Formula  Space group  System  Functional  Result
Nb₃W₂Mo  P2/m  uniaxial [001] strain of +2.25%, laterally clamped  r2SCAN  mean distance to the nearest neighbour 2.758 Å; shortest distance from W to its first shell of neighbours 2.717 Å; longest distance from W to its first shell of neighbours 3.334 Å
In₃PSb₂  I4̄m2  at the lattice parameters of In₃AsSb₂  r2SCAN  mean distance to the nearest neighbour 2.749 Å; mean distance from the P site to its 4 nearest neighbours 2.662 Å
HfCu₃S₄  I4̄2m  at the lattice parameters of TiCu₃S₄  r2SCAN  mean distance to the nearest neighbour 2.270 Å; mean distance from the Hf site to its 4 nearest neighbours 2.388 Å
Cs₃Rb₂CuSb₂  R3̄m  shear strain of +3% between the [0001] and [112̄0] directions  r2SCAN  mean distance to the nearest neighbour 3.291 Å; shortest distance from Cs to its first shell of neighbours 3.707 Å; longest distance from Cs to its first shell of neighbours 4.614 Å
LiPtGa2  Fm-3m  on the lattice of LiPtAl2  PBEsol  mean distance to the nearest neighbour 2.614 Å; mean distance from the Ga site to its 8 nearest neighbours 2.614 Å
Zr₃CN₂  P3̄m1  at the lattice parameters of Ti₃CN₂  r2SCAN  mean distance to the nearest neighbour 2.125 Å; mean distance from the Zr site to its 6 nearest neighbours 2.132 Å
SnPt₃S₈  C2/m  at the lattice parameters of SnPt₃Se₈  r2SCAN+D3(BJ)  mean distance to the nearest neighbour 2.448 Å; mean distance from the S site to its 3 nearest neighbours 2.482 Å
InAl₃P₂Sb₂  Cm  ε_biax = +2% in the (001) plane, all other strains zero  HSE06  mean distance to the nearest neighbour 2.496 Å; shortest distance from Al to its first shell of neighbours 2.398 Å; longest distance from Al to its first shell of neighbours 2.710 Å
CsSnBr3  I4/mcm  on the lattice of CsPbBr3  HSE06  mean distance to the nearest neighbour 3.158 Å; mean distance from the Sn site to its 6 nearest neighbours 2.985 Å
Zn₅STe₄  R3m  shear strain of +3.38% between the [112̄0] and [0001] directions  HSE06  mean distance to the nearest neighbour 2.557 Å; shortest distance from Zn to its first shell of neighbours 2.349 Å; longest distance from Zn to its first shell of neighbours 2.657 Å
CaLaPdZn  F4̄3m  at the lattice parameters of CaLaPdAu  r2SCAN  mean distance to the nearest neighbour 3.158 Å; mean distance from the Zn site to its 8 nearest neighbours 3.158 Å
CaPdF6  Fm-3m  +3% biaxial strain in the (111) plane, other dimensions held  r2SCAN  mean distance to the nearest neighbour 1.970 Å; shortest distance from F to its first shell of neighbours 1.922 Å; longest distance from F to its first shell of neighbours 1.922 Å